1. ordered ScTe0.5S0.5 [P6_3/mmc], point defect V_Sc^{0}, 32-atom host supercell: r²SCAN density of states within about 0.4 eV of the Fermi level 0.418 states/eV per atom
2. ScRhCu4 [F-43m]: MS-B86bl density of states within about 0.4 eV of the Fermi level 0.612 states/eV per atom
3. Pd2P [Fm-3m], point defect Zn_Pd, 1-in-16 replacement: HSE06 density of states within about 0.4 eV of the Fermi level 0.440 states/eV per atom
4. TaW2MoSe8 [P-6m2], point defect V_Se^{0} (site 2 of 4), 36-atom host supercell: rVV10 density of states within about 0.4 eV of the Fermi level 0.257 states/eV per atom
5. Zr3Te2 [I4/mmm], Se substituting for Te, 1 in 10: rVV10 density of states within about 0.4 eV of the Fermi level 0.765 states/eV per atom
6. Ba2AgZn4Al3 [P-4m2], point defect V_Ag^{0}, 40-atom host supercell: PBEsol density of states within about 0.4 eV of the Fermi level 0.538 states/eV per atom
7. HfWRuC [P-6m2], point defect Re_W, 1-in-8 replacement: HSE06 density of states within about 0.4 eV of the Fermi level 0.410 states/eV per atom
8. HfTi2N3 [P-1], neutral Ti vacancy (site 2 of 2), 24-atom cell: HISS density of states within about 0.4 eV of the Fermi level 0.253 states/eV per atom